r2SCAN ΔSCF gives a pair made of a vanadium-on-Si substitution and an Al-on-Si substitution in 4H-SiC (4H polytype, charge 0, on the Si site with 4 C at 1.89 to 1.90 Å and the Si site with 4 C at 1.88 to 1.89 Å, atom: V with 4 C at 1.88 to 1.94 Å, part of the defect) (remark: such values missed their lab check, which had only other elements) a core-level shift of the V 2p binding energy, referenced to vanadium (V) substituting for Si in charge state +1 of -0.47 eV, an initial-state part of the V 2p shift relative to vanadium (V, which isn't a vacancy) on Si's site at charge +1 of -0.46 eV and a final-state relaxation contribution to the V 2p CLS, referenced to V (vanadium, not a vacancy) on a Si site in charge state +1 of -0.01 eV.